Simulation summary

[DFT-PBEsol] O6ReTc (P4/mmm), V_O (q = 0) center (next to 2 Re), cell size N_atoms = 32: mean outward displacement of first-shell atoms from the defect site = 0.035 angstrom, largest atomic shift in the host crystal = 0.155 angstrom
[DFT-r2SCAN] O3-type sodium chromium disulfide, V_Cr (q = 0) center, cell size N_atoms = 28: mean outward displacement of first-shell atoms from the defect site = 0.156 angstrom, largest atomic shift in the host crystal = 0.170 angstrom
[DFT-PBEsol] AlInO4Zn (Imma), V_In (q = 0) center, cell size N_atoms = 28: mean outward displacement of first-shell atoms from the defect site = 0.060 angstrom, largest atomic shift in the host crystal = 0.095 angstrom
[DFT-PBE] MoN2Zr (P-6m2), V_Zr (q = 0) center, cell size N_atoms = 32: mean outward displacement of first-shell atoms from the defect site = -0.041 angstrom, largest atomic shift in the host crystal = 0.163 angstrom
[DFT-PBE] CsF6GeRb (F-43m), Cs_Rb (q = 0) center, cell size N_atoms = 36: mean outward displacement of first-shell atoms from the defect site = 0.045 angstrom, largest atomic shift in the host crystal = 0.049 angstrom
[DFT-PBE] ordered Ge0.5Si2.5N4 (I-4), Ge_Si (q = 0) center (site 1 of 2), cell size N_atoms = 28: mean outward displacement of first-shell atoms from the defect site = 0.093 angstrom, largest atomic shift in the host crystal = 0.097 angstrom
[DFT-PBEsol] C2GePb (P-4m2), V_C (q = 0) center, cell size N_atoms = 32: mean outward displacement of first-shell atoms from the defect site = -0.066 angstrom, largest atomic shift in the host crystal = 0.215 angstrom
[DFT-PBE] ordered Hf0.5Zr0.5O2 (Cmmm), V_O (q = 0) center (next to 1 Hf and 2 Zr), cell size N_atoms = 24: mean outward displacement of first-shell atoms from the defect site = -0.007 angstrom, largest atomic shift in the host crystal = 0.041 angstrom